Computed values

Pd₃ScO₆ (Cmmm) by r2SCAN meta-GGA => elastic constant (C11) 310 GPa, elastic constant (C12) 153 GPa, elastic constant (C13) 162 GPa, elastic constant (C22) 350 GPa, elastic constant (C23) 138 GPa, elastic constant (C33) 292 GPa
CuScSn2S5 (Cmc21) by r2SCAN meta-GGA => shear modulus 26.6 GPa, Young's modulus 68.1 GPa, Poisson ratio 0.28, density 4.18 g/cm³, hydrostatic bulk modulus 50.4 GPa, universal anisotropy index 0.38